DFT results

bare non-crystalline InGaZnO₄, surface O atom (bonded to Ga and In, and to Al of the adsorbate; 0.3 Å below the adsorbate-free surface's top heavy atom) beside intact adsorbed AlCl3, coverage = 0.86/nm2; r2SCAN+rVV10 (remark: one small patch, and a learned potential made the glass); bond length O-Ga: 1.82 Å; bond length O-In: 2.09 Å; bond length O-Al (to the adsorbate): 1.82 Å